We ran r2SCAN, at 300 K with vibrations on Cu$_2$BeSiS$_4$ [I$\bar{4}$2m] and found that its volume at 300 K with vibrations by r2SCAN is 16.80 Å³ per atom.
We ran r2SCAN+rVV10 on Th$_2$Rh [I4/mcm] and found that its density is 12.35 g/cm³, its energy above competing phases is 69 meV/atom, its cohesive energy is 6.70 eV/atom and its states at Fermi level is 1.10 per eV per atom.